Task: estimate the r²SCAN+rVV10 result for a freestanding (111)-oriented ZrO$_2$ thin film 4 cation layers thick, cut from the ferroelectric orthorhombic Pca2_1 phase (polar along c, F⁻ addition (positive face) paired with O-to-F exchange (negative face), 1 of each per cell, in-plane area 46 Å²) (remark: not checked against measurements).
Answer: mean bond length of fluorine with 2 cation neighbours on the negatively polarised face 2.19 angstrom, mean atoms-in-molecules (AIM) charge per F atom bonded to 2 cations at the negative (P−) polar face -0.79 e, mean bond length of oxygen with 2 cation neighbours on the negatively polarised face 2.00 angstrom, mean atoms-in-molecules (AIM) charge per O atom bonded to 2 cations at the negative (P−) polar face -1.27 e, mean bond length of oxygen with 3 cation neighbours on the negatively polarised face 2.16 angstrom and mean atoms-in-molecules (AIM) charge per O atom bonded to 3 cations at the negative (P−) polar face -1.33 e

Task: estimate the r²SCAN+rVV10 result for a free-standing (101) film of 8 cation layers cut from polar orthorhombic (Pca21) HfO2 (polar axis c, with 1 × (F⁻ added on the positive face and O replaced by F on the negative face) per 36 Å² cell) (remark: not checked against measurements).
Answer: ⟨d$_M$–F⟩ for μ_2-F at the positive polar surface 2.22 angstrom, average Bader charge of 2-fold coordinated F on the positive polar surface -0.77 e, ⟨d$_M$–O⟩ for μ_2-O at the positive polar surface 2.02 angstrom, average Bader charge of 2-fold coordinated O on the positive polar surface -1.27 e, ⟨d$_M$–O⟩ for μ_3-O at the positive polar surface 2.15 angstrom and average Bader charge of 3-fold coordinated O on the positive polar surface -1.31 e

Q: What does r²SCAN+rVV10 give for a freestanding (100)-oriented Hf$_{0.5}$Zr$_{0.5}$O$_2$ thin film 6 cation layers thick, cut from the ferroelectric orthorhombic Pca2_1 phase (c as the polar axis, Hf and Zr alternating plane by plane, 1 O removed from each face of the 26 Å² slab cell with 2 F added for each one) (remark: not checked against measurements)?
A: The mean bond length of fluorine with 2 cation neighbours on the negatively polarised face is 2.12 angstrom, the mean atoms-in-molecules (AIM) charge per F atom bonded to 2 cations at the negative (P−) polar face is -0.76 e, the mean bond length of oxygen with 2 cation neighbours on the negatively polarised face is 1.95 angstrom, the mean atoms-in-molecules (AIM) charge per O atom bonded to 2 cations at the negative (P−) polar face is -1.17 e, the mean bond length of oxygen with 3 cation neighbours on the negatively polarised face is 2.13 angstrom and the mean atoms-in-molecules (AIM) charge per O atom bonded to 3 cations at the negative (P−) polar face is -1.34 e.